When the decomposition of surface-bound CH3N(CH3)CHCH2 to surface-bound N(CH3)2 and CH2CH on aluminum-terminated NiAl(100) is calculated with harmonic transition-state theory on rev-vdW-DF2 (remark: this method missed its lab check on barriers), the log10(k_f/s⁻¹) at 200 °C is 4.7, the log10(k_f/s⁻¹) at 300 °C is 6.4, the log10(k_f/s⁻¹) at 400 °C is 7.6, the log10 of the backward rate constant in site⁻¹ s⁻¹ at 300 °C and unit coverages is 0.7 and the log₁₀ of the surface reaction probability per collision from the gas phase at 300 °C is 0.0.
When the reaction CpH* → (Cp)* + H* on Mo/Si-terminated tetragonal MoSi2(110) is calculated with harmonic transition-state theory on optB88-vdW//rev-vdW-DF2 (remark: the same calculation in rev-vdW-DF2 missed its lab check on barriers; the barrier may be too low, as DFT didn't follow the whole path), the log10(k_f/s⁻¹) at 200 °C is 3.3, the log10(k_f/s⁻¹) at 300 °C is 5.2, the log10(k_f/s⁻¹) at 400 °C is 6.5, the log10 of the backward rate constant in site⁻¹ s⁻¹ at 300 °C and unit coverages is 7.0 and the log₁₀ of the surface reaction probability per collision from the gas phase at 300 °C is 0.0.
We ran harmonic transition-state theory on RPBE//rev-vdW-DF2 on the reaction RuCp2* → Ru(Cp)* + (Cp)* on Ru(0001) precovered with 10.1 O per nm² (1.59 nm² cell) (remark: DFT didn't follow the whole path; may be too fast, as any rise to the separated fragments isn't counted; the reactant is unbound in this method, so this means little) and found that its log10(k_f/s⁻¹) at 200 °C is -11.6, its log10(k_f/s⁻¹) at 300 °C is -7.2 and its log10(k_f/s⁻¹) at 400 °C is -4.1.
We ran harmonic transition-state theory on optB88-vdW//rev-vdW-DF2 on the reaction Ir(cod)(Cp)* → Ir(cod)* + (Cp)* on Ir(211) precovered with 7.7 O per nm² (1.82 nm² cell, cod: 1,5-cyclooctadiene) (remark: the same calculation in rev-vdW-DF2 missed its lab check on clean surfaces' barriers; DFT didn't follow the whole path; may be too fast, as any rise to the separated fragments isn't counted) and found that its log10(k_f/s⁻¹) at 200 °C is 3.0, its log10(k_f/s⁻¹) at 300 °C is 4.6 and its log10(k_f/s⁻¹) at 400 °C is 5.8.